crystal & symmetry & system & method & remark & ΔEf [eV] \\
\hline
TiPd5Sb & P4/mmm, no. 123 & neutral palladium vacancy (10-fold site), relative to the pure elements, supercell of 28 atoms & hybrid DFT (HSE06) & doubtful: it includes the strain energy of another functional's geometry & 1.79 \\
Tl2TcCl6 & Fm-3m, no. 225 & neutral antisite thallium on the technetium sublattice, relative to the pure elements, supercell of 36 atoms & MS-PBEl & doubtful: it includes the strain energy of another functional's geometry & 0.44 \\
Ta2W3Mo2 & C2/m, no. 12 & neutral antisite tantalum on the tungsten sublattice (14-fold site), relative to the pure elements, supercell of 28 atoms & r²SCAN+SOC & - & -0.18 \\
Ti4GeC2Bi & P-6m2, no. 187 & neutral antisite bismuth on the titanium sublattice (site 2 of 2), relative to the pure elements, supercell of 32 atoms & WC & doubtful: it includes the strain energy of another functional's geometry & 5.48 \\
Ga4NP2Sb & Pmm2 & neutral Sb vacancy, 32-atom cell, from the pure elements & DFT (r2SCAN) & - & 0.13 \\
Ti4Cr2C3N3 & P3m1, no. 156 & neutral antisite titanium on the chromium sublattice (next to 3 C and 3 N), relative to the pure elements, supercell of 48 atoms & r²SCAN+rVV10 & - & -2.25 \\
YInGeS4 & P21 & neutral In vacancy, 28-atom cell, from the pure elements & DFT (r2SCAN) & doubtful: it includes the strain energy of another functional's geometry & 1.09 \\
Ca2Pd6As3 & P31m & neutral Ca-on-Pd antisite (10-fold site), 33-atom cell, from the pure elements & PET-OMat-S (machine-learned potential) & - & -0.36 \\
Au3In4Sn2 & I-4m2 & neutral Au vacancy (next to 4 In and 4 Sn), 45-atom cell, from the pure elements & DFT-PBEsol & doubtful & 0.99 \\
Sb6Se4Te5 & P-1, no. 2 & neutral hydrogen interstitial, relative to the pure elements, supercell of 30 atoms & DFT (LDA) & doubtful: it includes the strain energy of another functional's geometry & 0.61 \\
ordered Hf0.75Zr0.25O2 & Pm, no. 6 & neutral antisite zirconium on the hafnium sublattice (site 3 of 3), relative to the pure elements, supercell of 48 atoms & DFT-PBEsol & - & 0.06 \\
Ba3Au2Zn2P4 & P-3m1, no. 164 & neutral antisite phosphorus on the gold sublattice, relative to the pure elements, supercell of 33 atoms & DFT-PBEsol & - & 0.98 \\
Hf3Ta2C5 & C2/m & neutral Hf vacancy (site 1 of 2), 30-atom cell, from the pure elements & MS1 & doubtful: it includes the strain energy of another functional's geometry & 6.41 \\
InGa2P3 & P2, no. 3 & neutral gallium vacancy (site 2 of 3), relative to the pure elements, supercell of 24 atoms & r²SCAN+rVV10 & - & 4.54 \\
Sc3Te4 & Cmmm, no. 65 & neutral antisite tellurium on the scandium sublattice (site 2 of 2), Sc-rich environment, 28 atoms per supercell & MACE-MPA-0 (machine-learned potential) & - & 5.12 \\
Mn4FeGe3 & P-31m, no. 162 & neutral antisite iron on the germanium sublattice, relative to the pure elements, supercell of 32 atoms & mBEEF & doubtful: it includes the strain energy of another functional's geometry & 0.97 \\
LaAgSeTe & R-3m, no. 166 & neutral silver vacancy, relative to the pure elements, supercell of 32 atoms & DFT-PBEsol & - & 0.57 \\
Ti2Ir2Au & P4/mbm, no. 127 & neutral interstitial iridium, relative to the pure elements, supercell of 30 atoms & r²SCAN+D3(BJ)+SOC & doubtful: it includes the strain energy of another functional's geometry & 2.35 \\
Pd6Ag2Ge & P-62m & neutral Ge-on-Ag antisite, 27-atom cell, from the pure elements & OFR2 & doubtful: it includes the strain energy of another functional's geometry & -1.25 \\
LiRuF6 & P312, no. 149 & neutral interstitial fluorine, relative to the pure elements, supercell of 24 atoms & hybrid DFT (HSE06) & doubtful: it includes the strain energy of another functional's geometry & 1.82 \\
full-Heusler ZrFe2Si & - & neutral antisite iron on the silicon sublattice, relative to the pure elements, supercell of 32 atoms & OFR2 & doubtful: it includes the strain energy of another functional's geometry & 2.53 \\
Y8NSe3S3 & R-3m, no. 166 & neutral interstitial nitrogen, relative to the pure elements, supercell of 30 atoms & PET-OMat-S (machine-learned potential) & - & -1.75 \\
ordered FeGa0.5Al0.5 & Fm-3m, no. 225 & neutral antisite iron on the aluminum sublattice, relative to the pure elements, supercell of 32 atoms & MACE-MPA-0 (machine-learned potential) & - & 0.33 \\
Hf6VC7 & C2/m, no. 12 & neutral carbon vacancy (site 4 of 4), relative to the pure elements, supercell of 42 atoms & DFT (r2SCAN) & - & -0.15 \\